{"formula": "AuCrTe₂", "sg": "#164", "case": "(112̄0) in-plane biaxial strain of -2%", "xc": "PBE", "ε⊥ (normal to the (112̄0) plane) [%]": 2.652}
{"formula": "GeSi2C3", "sg": "P63mc", "case": "-1.6% biaxial strain in the (11-20) plane", "xc": "PBE", "ε⊥ (normal to the (112̄0) plane) [%]": 0.598}
{"formula": "GaIn₅N₆", "sg": "#156", "case": "(112̄0) in-plane biaxial strain of +1.5%", "xc": "PBE", "ε⊥ (normal to the (112̄0) plane) [%]": -1.174}
{"formula": "2H-indium monoarsenide", "case": "(112̄0) in-plane biaxial strain of -2.4%", "xc": "LDA", "ε⊥ (normal to the (112̄0) plane) [%]": 2.161}
{"formula": "YSc₄In₂N₇", "sg": "#160", "case": "(112̄0) in-plane biaxial strain of -2%", "xc": "PBEsol", "ε⊥ (normal to the (112̄0) plane) [%]": 1.189}
{"formula": "K₃ClI₂", "sg": "#164", "case": "(112̄0) in-plane biaxial strain of +2.4%", "xc": "r2SCAN", "ε⊥ (normal to the (112̄0) plane) [%]": -1.831}
{"formula": "InGa₄AsSb₄", "sg": "#160", "case": "(112̄0) in-plane biaxial strain of +1%", "xc": "PBE", "ε⊥ (normal to the (112̄0) plane) [%]": -0.580}
{"formula": "w-aluminium nitride", "case": "(112̄0) in-plane biaxial strain of +0.8%", "xc": "PBEsol", "ε⊥ (normal to the (112̄0) plane) [%]": -0.489}
{"formula": "W₆MoN₇", "sg": "#187", "case": "(112̄0) in-plane biaxial strain of +1%", "xc": "PBEsol", "ε⊥ (normal to the (112̄0) plane) [%]": -0.688}
{"formula": "Ag₉InSn₂", "sg": "#187", "case": "(112̄0) in-plane biaxial strain of -2.4%", "xc": "PBE", "ε⊥ (normal to the (112̄0) plane) [%]": 3.926}
{"formula": "HfZr₂Ti₃N₆", "sg": "#156", "case": "(112̄0) in-plane biaxial strain of +0.5%", "xc": "PBE", "ε⊥ (normal to the (112̄0) plane) [%]": -0.333}
{"formula": "La₂Ni₂I", "sg": "#187", "case": "(112̄0) in-plane biaxial strain of -0.75%", "xc": "PBEsol", "ε⊥ (normal to the (112̄0) plane) [%]": 0.986}
{"formula": "hexagonal close-packed osmium", "case": "(112̄0) in-plane biaxial strain of +1%", "xc": "PBE", "ε⊥ (normal to the (112̄0) plane) [%]": -0.550}
{"formula": "SnSi2Ge3", "sg": "P3m1", "case": "-2.4% biaxial strain in the (11-20) plane", "xc": "PBE", "ε⊥ (normal to the (112̄0) plane) [%]": 1.539}
{"formula": "3R-copper indium oxide", "case": "(112̄0) in-plane biaxial strain of +1.5%", "xc": "PBEsol", "ε⊥ (normal to the (112̄0) plane) [%]": -1.486}
{"formula": "Ni₂In₃", "sg": "#164", "case": "(112̄0) in-plane biaxial strain of +0.5%", "xc": "PBEsol", "ε⊥ (normal to the (112̄0) plane) [%]": -0.447}